{"formula": "thermal ALD cycle Ru(dmbd)(CO)3 / purge / HCHO / purge for Ru on Ru(0001)", "case": "doses: 10 Pa for 2 s then 100 Pa for 10 s, with 5 s purges, dmbd: 2,3-dimethylbutadiene", "xc": "a mean-field microkinetic model on RPBE//rev-vdW-DF2 (worse than guessing on published processes)", "remark": "this model missed its lab check; the model has no sink for the precursor's carbon, so any that stays limits growth; no growth of Ru, with solid C favoured; that may be false, as this functional puts deposition too far uphill; not yet steady", "net GPC (Ru, 200 °C) [atoms/nm²]": 0.00, "net GPC (Ru, 300 °C) [atoms/nm²]": 0.0064}